DFT results

At the r2SCAN+rVV10 on r2SCAN geometries level, an extra Ta atom in OSG (SiCOH) in which one quarter of the bridges are CH2 (q = +2, EF = Eg/2 above the VBM, average of the lowest-energy sites of all cells) (remark: not checked against measurements; the glass is a bond-switching model) shows a solution energy (against bulk Ta) of 5.70 eV and a solution energy (against a free Ta atom) of -2.61 eV.

According to r2SCAN+rVV10 on r2SCAN geometries, an extra Au atom in amorphous HfSiO4 (charge +3, Fermi level at mid-gap, mean over cells' lowest sites) (remark: not checked against measurements; a learned potential made the glass) has a solution energy (against bulk Au) of 5.72 eV and a solution energy (against a free Au atom) of 1.90 eV.

According to r2SCAN meta-GGA, Ir replacing N in tetragonal Ta4N5 (#87) (most favorable crystallographically distinct site) (remark: not checked against measurements) has a solution energy (against bulk Ir and N2) of 4.19 eV.

At the optB86b-vdW on r2SCAN geometries level, Ge in an interstitial position in trigonal divanadium nitride (V2N) (#162) (remark: not checked against measurements) shows a solution energy (against bulk Ge) of 4.70 eV.

At the PBEsol on r2SCAN geometries level, Al in an interstitial position in hexagonal niobium diboride (NbB2) (#191) (remark: not checked against measurements; it pushes an atom of B off its site) shows a solution energy (against bulk Al) of 8.21 eV.

According to RPBE on r2SCAN geometries, V on Al's site in Ti2AlC (P63/mmc) (remark: not checked against measurements) has a solution energy (against bulk V and bulk Al) of 1.90 eV.

At the RPBE on r2SCAN geometries level, an excess Pt atom in non-crystalline Ru50Ti50 (inserted into the largest voids, then relaxed, average over sites) (remark: not checked against measurements; a learned potential made the glass; the glass settled further at some sites) shows a solution energy (against bulk Pt) of -0.92 eV.

At the RPBE on r2SCAN geometries level, Pt replacing B in hexagonal tantalum diboride (TaB2) (#191) (remark: not checked against measurements) shows a solution energy (against bulk Pt and bulk B) of 1.73 eV.

According to optB86b-vdW on r2SCAN geometries, Y on Ta's site in TaC (Fm-3m) (remark: not checked against measurements) has a solution energy (against bulk Y and bulk Ta) of 0.49 eV.

According to PBE0-D3(BJ) on r2SCAN+rVV10 geometries, one He atom in a-As2Se3 (lowest-energy solute site in one amorphous cell, centred 3.27 Å from the nearest atom of the solute-free host, minimum solute–host separation r(He–Se) = 3.38 Å) (remark: not checked against measurements; a learned potential made the glass) has a solution energy (from the free gas, negative if bound) of -0.03 eV.

At the PBEsol on r2SCAN geometries level, Ag in an interstitial position in cubic trimolybdenum silicide (Mo3Si) (#223) (remark: not checked against measurements; it pushes an atom of Si off its site) shows a solution energy (against bulk Ag) of 7.94 eV.

According to PBEsol on rescaled r2SCAN geometries, Ar at a vacancy trap on the N sublattice of tetragonal AlTiN2 (#141) (Ar surrounded by 3 Al + 3 Ti + 10 N, incl. vacancy formation, μ_Ar from gaseous Ar, μ_N of the removed atom from elemental N) (remark: not checked against measurements) has a solution energy (without zero-point energy) of 11.46 eV and a solution energy (with zero-point energy from r2SCAN) of 11.51 eV.

At the PBEsol on r2SCAN geometries level, an excess Na atom in non-crystalline Ta36Si14N50 (inserted into the largest voids, then relaxed, average over sites) (remark: not checked against measurements; a learned potential made the glass; the glass settled further at some sites; an estimate, as the glass settled further at some sites) shows a solution energy (against bulk Na) of -0.20 eV.

According to RPBE on r2SCAN geometries, Ir on Nb's site in Nb (Im-3m) (remark: not checked against measurements) has a solution energy (against bulk Ir) of -1.75 eV.

At the RPBE on r2SCAN geometries level, Ir on Si's site in Ni3Si (Pm-3m) (remark: not checked against measurements) shows a solution energy (against bulk Ir and bulk Si) of 2.73 eV.

According to r2SCAN meta-GGA, Pd replacing N in tetragonal ditungsten nitride (W2N) (#141) (remark: not checked against measurements; the host's order may not be its lowest; the ideal crystal is unstable in this method) has a solution energy (against bulk Pd and N2) of 6.52 eV.

At the RPBE on r2SCAN geometries level, Bi on N's site in Ti2N (P42/mnm) (rich limits set by the pure elements or spontaneous vacancies, ignoring other compounds) (remark: not checked against measurements) shows a solution energy (Ti-rich, Bi from bulk Bi) of 6.51 eV and a solution energy (N-rich, Bi from bulk Bi) of 10.06 eV.

According to optB86b-vdW on r2SCAN geometries, Nb on Al's site in NiAl (Pm-3m) (rich limits set by the pure elements or spontaneous vacancies, ignoring other compounds) (remark: not checked against measurements) has a solution energy (Ni-rich, Nb from bulk Nb) of 0.17 eV and a solution energy (Al-rich, Nb from bulk Nb) of 1.24 eV.

According to PBEsol on r2SCAN geometries, Sn replacing Mo in cubic AlMo3 (#223) (chemical potentials bounded by the elemental phases or spontaneous vacancy formation, competing compounds not considered) (remark: not checked against measurements) has a solution energy (Mo-rich, Sn from bulk Sn) of 2.18 eV and a solution energy (Al-rich, Sn from bulk Sn) of 1.86 eV.

At the optB86b-vdW on r2SCAN geometries level, Pd replacing Ta in hexagonal tantalum mononitride (TaN) (#187) (remark: not checked against measurements) shows a solution energy (against bulk Pd and bulk Ta) of 3.93 eV.

According to RPBE on r2SCAN geometries, Fe on Al's site in PtAl2 (Fm-3m) (remark: not checked against measurements) has a solution energy (against bulk Fe and bulk Al) of 1.63 eV.

At the PBEsol on r2SCAN geometries level, Re replacing Ti in cubic TiRu (#221) (remark: not checked against measurements; may not be converged with the cell's size) shows a solution energy (against bulk Re and bulk Ti) of 2.39 eV.

According to PBEsol on r2SCAN geometries, Mo on Ru's site in Ru2Al3 (I4/mmm) (rich limits set by the pure elements or spontaneous vacancies, ignoring other compounds) (remark: not checked against measurements) has a solution energy (Ru-rich, Mo from bulk Mo) of 1.90 eV and a solution energy (Al-rich, Mo from bulk Mo) of 0.22 eV.

At the RPBE on r2SCAN geometries level, Ag replacing Rh in orthorhombic rhodium monosilicide (RhSi) (#62) (chemical potentials bounded by the elemental phases or spontaneous vacancy formation, competing compounds not considered) (remark: not checked against measurements) shows a solution energy (Rh-rich, Ag from bulk Ag) of 2.23 eV and a solution energy (Si-rich, Ag from bulk Ag) of 0.65 eV.

According to RPBE on r2SCAN geometries, Cd on Au's site in Au (Fm-3m) (remark: not checked against measurements) has a solution energy (against bulk Cd) of -0.46 eV.

According to HSE06 on r2SCAN geometries, an extra Ir atom in amorphous Sc2O3 (charge +1, Fermi level at mid-gap, mean over cells' lowest sites) (remark: not checked against measurements; a learned potential made the glass) has a solution energy (against a free Ir atom) of -3.93 eV.

According to PBE0-D3(BJ) on r2SCAN+rVV10 geometries, one N2 molecule in a-CaMgSi2O6 (lowest-energy solute site in one amorphous cell, centred 1.94 Å from the nearest atom of the solute-free host, minimum solute–host separation r(N–Mg) = 2.33 Å) (remark: not checked against measurements; a learned potential made the glass; bonds of the glass change) has a solution energy (from the free gas, negative if bound) of 0.75 eV.

According to rev-vdW-DF2 on r2SCAN+rVV10 geometries, one Ne atom in a-LaAlO3 (lowest-energy solute site in one amorphous cell, centred 2.54 Å from the nearest atom of the solute-free host, minimum solute–host separation r(Ne–O) = 2.65 Å) (remark: not checked against measurements; a learned potential made the glass) has a solution energy (from the free gas, negative if bound) of 0.27 eV.

According to r2SCAN meta-GGA, an extra rhodium atom in compacted amorphous SiO2 (q = +1, EF = Eg/2 above the VBM, average of the lowest-energy sites of all cells) (remark: not checked against measurements; the glass is a bond-switching model) has a solution energy (against bulk Rh) of 3.40 eV and a solution energy (against a free Rh atom) of -2.00 eV.

At the PBEsol on r2SCAN geometries level, K replacing Zr in hexagonal zirconium boride (ZrB2) (#191) (chemical potentials bounded by the elemental phases or spontaneous vacancy formation, competing compounds not considered) (remark: not checked against measurements; may not be converged with the cell's size) shows a solution energy (Zr-rich, K from bulk K) of 7.38 eV and a solution energy (B-rich, K from bulk K) of 4.14 eV.

According to RPBE on r2SCAN geometries, Rh on Os's site in OsAl (Pm-3m) (rich limits set by the pure elements or spontaneous vacancies, ignoring other compounds) (remark: not checked against measurements) has a solution energy (Os-rich, Rh from bulk Rh) of -1.38 eV and a solution energy (Al-rich, Rh from bulk Rh) of -2.11 eV.

At the RPBE on r2SCAN geometries level, Ir replacing Si in hexagonal dipalladium silicide (Pd2Si) (#189) (most favorable crystallographically distinct site) (remark: not checked against measurements) shows a solution energy (against bulk Ir and bulk Si) of 2.77 eV.